Computed values

formula & case & theory & remark & ²⁹Si isotropic hyperfine coupling constant [MHz] & ²⁹Si anisotropic HFCC A_aniso (A∥ = A_iso + 2A_aniso) [MHz] \\
\hline
diamond cubic Si & substitutional silver, charge -2, spin 1/2, about C1 symmetry, nucleus: Si with 4 Si at 2.34 to 2.37 Å, 5.92 Å from the atom with the most spin & r2SCAN on HSE06 geometries & the isotropic part lacks core polarization & -17.6 & -2.63 \\